Calculated properties

1. (100)-oriented KAg2SbSe4 surface (space group I-42m), film 7.0 angstroms in thickness: hybrid DFT (HSE06) VBM depth below vacuum 5.62 eV
2. (100)-oriented Ag2Zn8Ga surface (space group C2/m), film 6.7 angstroms in thickness: DFT (r2SCAN) surface energy γ 0.94 J m-2
3. AuCuGa2O4 (space group P-6m2), substitutional nickel on the copper site (Ni_Cu), substitution level 1/4: LDA+U total spin moment m_s of the cell 1.003 μB, largest on-site spin moment 0.845 μB
4. (100)-oriented HfCo2Al5 surface (space group I4/mmm), film 9.8 angstroms in thickness: DFT (r2SCAN) E_vac − E_F 4.51 eV
5. NaLi3N12 (space group C2/m): DFT (r2SCAN) electron effective mass 1.25 m_e
6. MnAl (space group P4/mmm), substitutional bismuth on the manganese site (Bi_Mn), x_Bi = 25%: HISS D(E) averaged from about 0.4 eV below to about 0.4 eV above E_F 0.361 states/eV per atom, spin polarisation near the Fermi level -22.27 %, total spin moment m_s of the cell 11.63 μB, largest on-site spin moment 4.148 μB
7. (010)-oriented Bi2S2Se surface (space group Immm), film 13.8 angstroms in thickness: rev-vdW-DF2 VBM depth below vacuum 5.47 eV
8. NaAsS2 (space group Cc), substitutional phosphorus on the sulfur site (P_S) (4-fold site), substitution level 1/16: DFT (PBEsol) total spin moment m_s of the cell 1 μB, largest on-site spin moment 0.209 μB
9. Ta9Pd25Si2 (space group C2), two widely spaced dopants: hybrid DFT (HSE06) D(E) averaged from about 0.4 eV below to about 0.4 eV above E_F 0.384 states/eV per atom
10. (110)-oriented Co2Pt3Cu surface (space group P4/mmm), film 7.6 angstroms in thickness: DFT (PBEsol) average distance from each atom to its closest neighbor 2.543 Å, z_max − z_min of the slab's atomic positions 5.707 Å, separation of the closest pair of atoms 2.509 Å
11. inverse Heusler Mn2CoGa (space group F-43m), Fe substituting for Mn (next to 4 Co and 4 Mn), 1 in 16: PBEsol+DMFT largest screened d-shell local moment in the paramagnetic phase 2.596 μB, max. d-shell μ_inst 2.991 μB
12. CrAlF6 (space group P-31c), substitutional zinc on the aluminum site (Zn_Al), substitution level 1/6: DFT (PBEsol) total spin moment m_s of the cell 17 μB, largest on-site spin moment 2.321 μB
13. CoAuCu4Sn6 (space group P-3m1), (10-10) surface, 3.5 Å film: MACE-MPA-0 (machine-learned potential) surface energy γ 0.61 J m-2
14. HfTi4C5 (space group I4/m): MACE-MPA-0 (machine-learned potential) ΔE_f -0.87 eV atom⁻¹
15. (001)-oriented Mg4CuGa surface (space group C2/c), film 9.5 angstroms in thickness: SG4 E_vac − E_F 3.61 eV
16. Hf2NbAg (space group P4/mmm), neutral niobium vacancy (V_Nb), relative to the pure elements, supercell of 32 atoms: MACE-MPA-0 (machine-learned potential) defect formation enthalpy ΔH_f 1.86 eV
17. Zr2IrP (space group P2_1/m): PET-OMAD-S (machine-learned potential) average volume per atom 17.6 Å^3/atom
18. Pt4S2Se3Te3 (space group Pm), neutral selenium vacancy (V_Se) (site 1 of 3), periodic cell with 24 atoms: DFT (PBEsol) D(E) averaged from about 0.4 eV below to about 0.4 eV above E_F 0.327 states/eV per atom
19. CrPd5Au6 (space group Immm): PET-OMat-S (machine-learned potential) (remark: not the ground state) min. optical phonon freq. at Γ (imag. as negative) 64.23 1/cm
20. (10-10)-oriented Au2AgZn surface (space group R-3m), film 8.4 angstroms in thickness: DFT (PBEsol) (remark: doubtful: the cells may differ in a second way, such as a distortion that only some of them made, so their differences needn't come from the stated change) surface energy γ 1.04 J m-2
21. Ta (space group P6_3/mmc), substitutional zirconium dopant (Zr_Ta) (16-fold site), substitution level 1/36: DFT (PBEsol) substitution energy -0.02 eV
22. (10-10)-oriented CaIrSn surface (space group P-62m), film 18.6 angstroms in thickness: DFT (r2SCAN) calculated energy band gap 0.00 eV
23. SbP (space group R3m), 2D sheet, 5-layer-thick film: PBEsol+D3(BJ) energy of cleavage 1.46 J m-2
24. Sc3CP (space group Cmcm), (110) surface, 6.6 Å film: PET-OMAD-S (machine-learned potential) surface energy γ 1.71 J m-2
25. CsRbNa2Se2 (space group P4mm), substitutional lead on the sodium site (Pb_Na), substitution level 1/8: DFT (r2SCAN) cell parameter a 4.926 Å, c 8.270 Å, average distance from the dopant site to its 4 nearest neighbors 3.169 Å, volume change per atom 2.873 %
26. (001)-oriented Ta2Ti3C5 surface (space group Immm), film 7.7 angstroms in thickness: DFT (PBEsol) D(E) averaged from about 0.2 eV below to about 0.2 eV above E_F 0.352 states/eV per atom
27. (010)-oriented Ag5Al surface (space group Cmmm), film 12.1 angstroms in thickness: r2SCAN+D4 surface energy γ 1.26 J m-2
28. (110)-oriented Ti3FeN surface (space group Cmcm), film 5.7 angstroms in thickness: hybrid DFT (HSE06) D(E) averaged from about 0.2 eV below to about 0.2 eV above E_F 0.356 states/eV per atom
29. MoRu4Ni3 (space group Pmm2): r2SCAN+rVV10 average volume per atom 12.6 Å^3/atom
30. Mg5Sc3 (space group Cmmm), substitutional lutetium on the scandium site (Lu_Sc) (14-fold site), substitution level 1/12: TPSS (remark: doubtful: it includes the strain energy of another functional's geometry) substitution energy -0.21 eV
31. Na2LaYTe3S (space group Pm): PET-OMat-S (machine-learned potential) bulk modulus K 24 GPa
32. Au2In (space group I4/mcm): GAM D(E) averaged from about 0.2 eV below to about 0.2 eV above E_F 0.275 states/eV per atom